Computed values

[harmonic transition-state theory on r²SCAN+rVV10//rev-vdW-DF2] the reaction Ti(N(CH3)2)2* + H* → Ti(N(CH3)2)* + HN(CH3)2* on Si/Ti-terminated C54-TiSi2(131) (axes a < b < c) (remark: the same calculation in rev-vdW-DF2 missed its lab check on barriers; the saddle has no imaginary mode on a rigid slab; the surface itself rearranges; the saddle is only one stage's, and another may be higher; DFT didn't follow the whole path): log10 of the forward rate constant in s⁻¹ at 200 °C, per site at unit coverages = -3.7, log10 of the forward rate constant in s⁻¹ at 300 °C, per site at unit coverages = -0.9, log10 of the forward rate constant in s⁻¹ at 400 °C, per site at unit coverages = 1.0, log10 of the reverse rate constant in s⁻¹ at 300 °C, per site at unit coverages = 7.9